* AlGa<sub>2</sub>InO<sub>6</sub> (No. 146), at 6 GPa: PBE0@PBE theoretical smallest direct gap 5.367 eV
* Nb$_2$O$_5$ (Cmmm), +1.6% strain applied along the [100] axis: DFT-r2SCAN theoretical smallest direct gap 2.427 eV; vs experiment: unstrained Nb2O5 (orthorhombic, Pbam): band gap 3.5 eV
* SnC$_7$ (P$\bar{4}$3m): DFT-PBE theoretical smallest direct gap 1.442 eV
* SnGeN2 (Ima2), -2.25% biaxial strain in the (001) plane: DFT-r2SCAN theoretical smallest direct gap 1.661 eV